DFT results

At the r2SCAN+rVV10 level, the etch step (*O)3Si(CH3) + HF(g) + NH3(g) → (*O)2SiF(CH3) + *OH + NH3(g) (HF breaking the Si-O back bond, with NH3 as the proton's relay) on amorphous SiO2 surface bearing 4.1 Si-CH3 groups per square nanometer (at the Si that starts bonded to O at 1.62, O at 1.64, O at 1.67 and C at 1.85 Å, whose 1.62 Å bond breaks, 1.45 nm² cell) (remark: may include the release of crowding strain; one patch of a glass that a learned potential made; one site of one small amorphous model) shows a calculated gap between the highest occupied and lowest unoccupied levels of the thin slab, surface states included, after the step and loss of any gaseous product of 5.74 eV. At the PBEsol + Landauer transport level, the (22-41)[1-100] symmetric tilt grain boundary in hcp Ru (remark: the same calculation in r2SCAN missed its lab check) shows a specific resistance (resistance × area) of 0.449 fΩ m², an average probability of electron reflection of 40.3 % and a G/A (Landauer) of 0.8968 ×10¹⁵ S/m². At the rev-vdW-DF2 level, CNH adsorbed on the (100) facet of RuAl with Al as the terminating layer (remark: this method missed its lab check) shows a formation energy w.r.t. CH4(g) + NH3(g) + H2(g) of 2.01 eV. At the transition-state theory on rev-vdW-DF2//r2SCAN+rVV10 level, the ligand transfer O* + SO2Cl2 → O-SO2Cl* + Cl*, which hands Cl to a top Al atom (originally bonded to 3 O) on amorphous Al2O3 with an unpassivated surface (1.11 nm² cell) (remark: not checked against measurements; a higher saddle may lie on the way; one patch of a glass that a learned potential made) shows a base-10 logarithm of the forward rate per unoccupied site in s⁻¹, from the gas at 1 Torr, 150 °C of 1.8, a base-10 logarithm of the forward rate per unoccupied site in s⁻¹, from the gas at 1 Torr, 250 °C of 1.6, a base-10 logarithm of the forward rate per unoccupied site in s⁻¹, from the gas at 1 Torr, 350 °C of 1.5, a log10 of the first-order rate constant in s⁻¹ for reaction of the adsorbed reactant at 150 °C of 7.0, a log10 of the first-order rate constant in s⁻¹ for reaction of the adsorbed reactant at 250 °C of 8.3 and a log10 of the first-order rate constant in s⁻¹ for reaction of the adsorbed reactant at 350 °C of 9.2.